{"formula": "amorphous SiO2 with 4.1 OH per nm²", "case": "reaction O-H* + RuCp2 → O-Ru(C5H5)* + CpH (RuCp2 = bis(cyclopentadienyl)ruthenium) at a full inhibitor layer of bis(dimethylamino)dimethylsilane (bound by SiMe2(NMe2)2 + H* → SiC4H12N* + C2H7N; 2.1 per nm²), less one molecule per cell,, 1.45 nm² cell, gas at 10 Pa", "xc": "transition-state theory on r²SCAN+rVV10", "remark": "not checked against measurements; one patch of a glass that a learned potential made; the reference layer relaxed to a lower form; the slab has a lower form; with estimated vibrations", "base-10 logarithm of the per-site net rate in s⁻¹ at 150 °C, assuming no competing reactions": -20.6, "base-10 logarithm of the per-site net rate in s⁻¹ at 250 °C, assuming no competing reactions": -16.8, "base-10 logarithm of the per-site net rate in s⁻¹ at 350 °C, assuming no competing reactions": -14.2}
{"formula": "amorphous Si3N4 with 4.3 NH2 and 4.3 NH per nm²", "case": "reaction [C5H7O2]* + Hf(NO3)4 → NO3* + [C5H7O2]Hf(NO3)3 at a full inhibitor layer of acetylacetone (enol) (bound by Hacac + NH2* → C5H7O2* + NH3; 3.4 per nm²), 1.16 nm² cell, gas at 10 Pa", "xc": "transition-state theory on ωB97M-V//r²SCAN+rVV10", "remark": "not checked against measurements; a higher saddle may lie on the way; from a constrained structure, not a true saddle; its edge-sharing tetrahedra may be unusually reactive; one patch of a glass that a learned potential made; the slab has a lower form; with estimated vibrations", "base-10 logarithm of the per-site net rate in s⁻¹ at 150 °C, assuming no competing reactions": -38.9, "base-10 logarithm of the per-site net rate in s⁻¹ at 250 °C, assuming no competing reactions": -30.7, "base-10 logarithm of the per-site net rate in s⁻¹ at 350 °C, assuming no competing reactions": -26.3}